compound, symmetry, system, theory, electronic density of states near the Fermi level (within about 0.2 eV) [states/eV per atom]
WMoSi4, Cmmm, "(100) surface, 4.6 Å film", GGA-PBE, 0.728
NiAs-type VP, P63/mmc, -, GGA-PBE, 0.619
(111)-oriented fluorite-type CoSi2 surface, Fm-3m, 15.5 Å slab, DFT-LDA, 0.475
Mo2W, -, "(010) slab, approx. thickness: 9 Å, orientation: {110} (parent cubic basis), substitution: Ta for outermost Mo", DFT-LDA, 0.670